Computed values

[HSE12+SOC] Kr in Fm-3m: calculated energy gap = 8.8 eV [experimental value: Kr (solid, Fm-3m): band gap = 11.7 eV]